## amorphous In-Ga oxide (In:Ga = 1:2), In atom (bonded to 6 O at 2.11 to 2.29 Å) (the lower in coupling of 2 such), defect-free, quenched sample 5
LAK on r2SCAN geometries results
remark: such values missed their lab check, which had only other elements; a learned potential made the glass
¹¹⁵In C_Q: -131 MHz

## amorphous In2O3, In atom (bonded to 5 O; 2.71 Å from the defect) at interstitial H (charge +1; as a hydroxyl; nearest metals In at 2.6 Å, In at 2.7 Å, In at 2.7 Å, In at 2.9 Å and In at 2.9 Å)
HSE06 on r2SCAN geometries results
remark: such values missed their lab check, which had only other elements; a learned potential made the glass
¹¹⁵In C_Q: 166 MHz